First-principles data

Crystal, System, Theory, Remark, Result
amorphous SiO2 with 4.1 OH per nm², "band of the C-C stretch of CH bonded to two C (mixed with the bend of CH bonded to two C; the highest in wavenumber of 4 such; 2 modes per cell) at the reacting site after the step O-H* + SiPh(OMe)3 → O-SiPh(OMe)2* + MeOH, 1.5 nm² cell", rev-vdW-DF2, "one small patch, and a learned potential made the glass; the product may have lower forms", average length of the stretching bonds 1.399 Å
otherwise H-covered Si(001)-2×1, "band of the Si-H stretch of SiH bonded to Cl and two Si (one mode per cell) at the reacting site before the step Cl* + H* → HCl(g) (with both atoms from the first of two neighbouring top atoms that aren't dimerised (SiH-Cl and GeH-H); each site atom also has an outer H), 2.4 nm² cell", PBEsol, -, average length of the stretching bonds 1.511 Å
β-Si₃N₄(0001) with surface densities of 6.0 nm⁻² for NH₂ and 6.0 nm⁻² for NH, "band of the symmetric N-C stretch of CH3 bonded to N (mixed with the rock of CH3 bonded to N; 3 modes per cell) at the reacting site after the step N-H* + Hf(NMe2)4 → N-Hf(NMe2)3* + HNMe2, simulation cell of 1.5 nm²", r2SCAN+rVV10, the product may have lower forms, average length of the stretching bonds 1.449 Å; axial component of the bond's Cartesian interatomic force constant 19.8 eV/Å²; proportion of the band due to the named motion 48 %
OH-terminated α-Al₂O₃(0001) with 15.3 bridging OH nm⁻², "band of the O-H stretch of hydrogen-bonded OH bonded to two Al (one mode per cell) at the reacting site after the step O-MoF5* + H2O → O-MoF4(OH)* + HF (earlier: MoF6 binds at O-H and loses F as HF), simulation cell of 1.4 nm²", rev-vdW-DF2, the product may have lower forms, average length of the stretching bonds 0.973 Å